Calculated properties

orthorhombic TlPbTa$_{3}$TeO$_{10}$F$_{2}$ (space group P2$_{1}$2$_{1}$2$_{1}$), temperature: 300 by GGA-PBEsol -> lattice thermal conductivity along the most conductive direction at 300 K from the Boltzmann transport equation with PBEsol 0.77 W/m·K, average κ$_{L}$ at 300 K without isotope scattering (PBEsol, phonon BTE) 0.70 W/m·K, relative contribution of four-phonon processes to the scattering of heat-carrying modes at 300 K, from the Boltzmann transport equation with the PBEsol functional 14.1 %, phonon mean free path at 50% cumulative lattice thermal conductivity at 300 K (BTE, PBEsol) 0.6 nm, a-axis lattice thermal conductivity at 300 K (BTE, PBEsol) 0.61 W/m·K, b-axis lattice thermal conductivity κ$_{lat}$ at 300 K (PBEsol, phonon BTE) 0.71 W/m·K